Simulation summary

Q: What does PET-OMAD-S (machine-learned potential) give for SiGe (I212121)?
A: The heat of formation is 0.01 eV atom⁻¹.

Q: What does MACE-MPA-0 (machine-learned potential) give for TaSi3C2Ge2 (No. 8)?
A: The heat of formation is 0.13 eV atom⁻¹.